PBE0-D3(BJ)/SMD//B3LYP-D4 run on Si–O bond cleavage in SiF3-OHf(OH)3 (hafnium silicate cluster model) by H3PO4 in aqueous solution, 3 further explicit waters, etchant at 1 mol/L, associative path (remark: this method missed its lab check; includes the metal's uptake of water; the metal may hold too few waters; forms with a further bridge, which can be much lower, were left out) finished: free energy of the pre-reaction complex with respect to the isolated reactants at 25 °C = -50.9 kJ/mol, Gibbs free energy of the first transition state (Si-O bond formation) relative to the separated reactants at 25 °C = -18.7 kJ/mol, Gibbs free energy at 25 °C of adduct intermediate Int1 referenced to the infinitely separated reactants = -47.5 kJ/mol, Gibbs energy ΔG of transition state 2 (transfer of hydrogen) relative to the infinitely separated reactants at 25 °C = -9.6 kJ/mol, Gibbs energy ΔG of the 2nd intermediate (addition complex) relative to the infinitely separated reactants at 25 °C = -23.8 kJ/mol, Gibbs energy ΔG of the Si–O bond-breaking transition state TS3 at 25 °C referenced to infinitely separated reactants = 8.5 kJ/mol
r²SCAN with semicore states run on amorphous phase of In-Ga-Zn-O with 1:4:1 cation stoichiometry, Zn atom (bonded to 4 O at 1.92 to 2.07 Å), defect-free, quenched sample 6 (remark: such values missed their lab check; a learned potential made the glass) finished: ⁶⁷Zn NMR quadrupolar coupling parameter C_Q = -20.8 MHz
DD-r²SCAN run on zinc-blende GaAs (space group F-43m), Ga on As's site next to Te on As's site, in its lowest form at each charge finished: relaxation volume in charge state 0 = 17.0 Å³, minimum dE_f/dε over defect orientations for biaxial tensile strain in the (001) plane, charge state 0 = -100 meV/%, maximum dE_f/dε over defect orientations for biaxial tensile strain in the (001) plane, charge state 0 = -73 meV/%, rate of change of the formation energy with uniaxial-stress tensile strain along [110], q = 0, lowest value over orientations = -64 meV/%, highest slope of formation energy vs. tensile strain among defect orientations, uniaxial stress along [110], charge 0 = -8 meV/%
r²SCAN on r²SCAN+rVV10 geometries run on Si0.5Ge0.5(100), with OH on each dimer's Si and H on its Ge, on alternate sides of the row, O atom (bonded to Ru; one of 2 alike) of intact adsorbed RuO4, coverage 0.82 per nm² (remark: one random arrangement of the alloy; at best metastable, as a reacted form is lower; a bond of the surface opens; less sure, as electrons probably drifted into a level that the hole pulls down) finished: Bader charge on O in the core-hole state, including the charge of the hole = -0.44 e, extra electrons in the adsorbate's Bader volumes with the core hole relative to the ground state (overestimate of charge transfer) = 0.60
HSE06 hybrid DFT run on wurtzite AlN (space group P63mc), O on N's site next to O on N's site, charge -1, spin 1/2, about C1 symmetry, nucleus: N with 4 Al at 1.87 to 1.93 Å, 1.93 Å from the atom with the most spin (remark: this charge is never the stable one) finished: a_iso(¹⁴N) = 27.2 MHz, axial part b of the ¹⁴N hyperfine interaction (A∥ = a_iso + 2b) = 1.85 MHz, ¹⁴N quadrupole coupling constant e²qQ/h = 0.20 MHz, asymmetry parameter η = 0.66, N↑ − N↓ in the atom's Voronoi cell = 0.049 electrons, integrated s spin density inside the atomic PAW sphere = 0.009 electrons
PBEsol on HSE06 geometries run on wurtzite zinc monoxide, tin on the zinc site complexed with silver on the zinc site, charge +2, spin 1/2, about C1 symmetry, nucleus: O with 2 Zn at 1.95 to 1.99 Å, 1 Ag at 2.08 Å and 1 Sn at 2.15 Å, 2.08 Å from the atom with the most spin finished: isotropic part of the ¹⁷O hyperfine tensor = -6.83 MHz, ¹⁷O anisotropic HFCC A_aniso (A∥ = A_iso + 2A_aniso) = -13.1 MHz, ¹⁷O CQ = -0.67 MHz, N↑ − N↓ in the atom's Voronoi cell = 0.081 electrons
HISS run on diamond cubic Si (space group Fd-3m), Zn on Si's site next to interstitial F, net spin 1 μB at charge 0 and 0 μB at charge -1 (remark: such values missed their lab check) finished: free-to-bound emission linewidth at 0 K (electron capture in charge state 0) = 0.18 eV, PL FWHM (0 K, hole capture, initial charge -1) = 0.14 eV
finite-field PBEsol run on hydroxylated α-cristobalite SiO2(101) (single silanols, 4.9 OH/nm²), those unreacted O-H bonds that were held in place (3 per cell) around the step O-HfBr3* + H2O → O-HfBr2(OH)* + HBr (earlier: HfBr4 binds at O-H and loses Br as HBr), 1.6 nm² cell (remark: not checked against measurements; the product may have lower forms; each bond is taken as a local mode) finished: total IR intensity of their stretching modes after the reaction step (electric field normal to the surface) = 298 km/mol
r²SCAN ΔSCF run on amorphous In-Ga-Zn oxide (In:Ga:Zn = 3:2:1), Ga atom (with a share of the trapped electrons; neighbours O at 1.86, 1.87 and 1.89 Å; nearest metal In at 2.53 Å; 1.68 Å from the defect) at an O vacancy holding one H (charge -1; as H on metal; the missing O was bonded to 2 In and 1 Ga; nearest metals Ga at 1.7 Å, In at 1.8 Å, In at 2.2 Å, Ga at 3.1 Å and Ga at 3.4 Å) (remark: not checked against measurements; a learned potential made the glass; it may ionize in a larger cell; metals trap two of the electrons, and in HSE06 such forms are almost never as stable as charge +1; without the cell's charged background, about 0.2 eV higher per unit of positive charge) finished: Ga 2p core-level shift (CLS) from the mean Ga binding energy in the pristine film = -0.73 eV
ωB97X-D3(BJ) run on gas-phase reaction SiH2ClCH3 + H2 → SiH3Cl + CH4 finished: r(Si–C) of the reacting bond in the first reactant = 1.86 Å, Mayer's bond order for the reacting silicon-carbon bond in the first-listed reactant = 1.13, Hirshfeld partial charge on the Si atom of the first reactant = 0.35 e, bond length r(H–H) for the reacting bond of reactant 2 = 0.76 Å, Mayer bond order (MBO) of the second reactant's reacting H–H bond = 1.00
optB88-vdW//rev-vdW-DF2 run on decomposition of adsorbed SiH2OC(CF3)(CHC(CF3)(O)) to adsorbed hfac and SiH2 on Ir(100), hfac: hexafluoroacetylacetonate (remark: not checked against measurements) finished: energy of reaction with all species adsorbed separately = -0.12 eV
ωB97M-V/C-PCM//B3LYP-D4 run on aqueous cleavage of the Si-O bond of Si(OH)2-O in the ring Si(OH)2O(SiH2O)3 (a cluster model of SiO2) by HF with HCl, 3 further explicit waters, etchant at 1 mol/L, its parts already together, associative path (remark: this method missed its lab check) finished: overall free-energy barrier ΔG‡ (25 °C, largest climb from the reactants or any earlier minimum) = 58.0 kJ/mol, per-bond log10 TST rate (rate in s⁻¹) for 1 M preassociated etchant at T = 25 °C = 2.6